Calculated properties

Ba1 O3 Si1 (P-1, No. 2) | r2SCAN | cell volume per atom: 16.2 Å³ per atom
Pd2 Ti3 (P4/mmm, No. 123) | r2SCAN (remark: the magnetic order is undecided) | maximum local moment m<sub>max</sub>: 0.68 Bohr magnetons | magnetic polarization J: 0.08 T | unsigned degree of spin polarisation at E<sub>F</sub>: 2 % | FM stabilisation energy against the most favourable competing order: -7 meV per magnetic atom